Calculated properties

MS-PBEl gives orthorhombic potassium uranate (K2UO4) (Cmmm) a theoretical electronic band gap of 2.2 eV.

DFT-PBEsol gives tetragonal Fe3RhTa4 (P4/mmm) a C13 of 215.3 GPa, a C33 of 303.9 GPa, a C44 of 64.85 GPa, a largest atomic spin magnetic moment of 1.340 μ_B, a Poisson's ratio from the Hill-averaged bulk and shear moduli of 0.392 and a longitudinal sound velocity vl (polycrystalline) of 4.685 km s⁻¹.

BEEF-vdW gives trigonal Cd5HgS4Te2 (P3m1) (remark: without LO-TO splitting) a highest-frequency Γ mode without LO–TO splitting of 267 cm⁻¹.

DFT (LDA) predicts that orthorhombic Al3InP3Sb (Pmm2) (+2% uniaxial strain along [001], other dimensions held) (remark: doubtful) has a hole effective mass (harmonic mean over directions) of 0.228 m₀.

MACE-MPA-0 (machine-learned potential) gives Fe4AlSi3 (P4/mmm) (-0.8% biaxial strain in the (100) plane) an average volume per atom of 10 Å³ per atom.

DFT-PBEsol predicts that tetragonal Fe3V (I4/mmm) (remark: doubtful: the cell is unstable against strain in DFT) has a C11 of 170.5 GPa, a C12 of 322.3 GPa, a C13 of 139.1 GPa, a C33 of 232.5 GPa and a C44 of 63.25 GPa.

MACE-MPA-0 (machine-learned potential) predicts that rhombohedral ZnRu2Mn (R-3m) has an average volume per atom of 13 Å³ per atom.

SG4 gives trigonal IrLi2AgH6 (P-3m1) (remark: without LO-TO splitting) a highest-frequency Γ mode without LO–TO splitting of 2042 cm⁻¹.

DFT (r2SCAN) gives orthorhombic Mg4SSe2Te (Fmm2) a median optical transition energy of 6.553 eV.

hybrid DFT (HSE06) gives Nb2Fe3Mo (R-3m) a formation energy from the elements of 0.7 eV per atom.

hybrid DFT (HSE06) gives tetragonal Tl2AgMnTe4 (I-42m) an average volume per atom of 36 Å³ per atom.

rVV10 gives monoclinic C4H11NO2 (P21/c) a hole effective mass (harmonic mean over directions) of 1.883 m₀.